First-principles data

With PBEsol, we obtain for the Σ51(551)[1-10] symmetric tilt GB in fcc Ag (remark: the same calculation in r2SCAN missed its lab check) a grain boundary formation energy of 0.543 J m-2.
With HSE06, we obtain for the Σ5 (310)[001] symmetric tilt grain boundary in rock-salt MgO (remark: not checked against measurements) a grain boundary formation energy of 1.581 J m-2.
Calculations on the Σ3 (111)[1-10] symmetric tilt grain boundary in diamond-cubic Ge with HSE06 (remark: not checked against measurements) yield a grain boundary formation energy of 0.036 J m-2.
With PBEsol, we obtain for the asymmetric 61.9° grain boundary (1 -5 5)/(-7 -1 1) (Σ17) in L12 Al3Sc (remark: not checked against measurements; may depend on the cell's size) a GBE of 0.8 J m-2.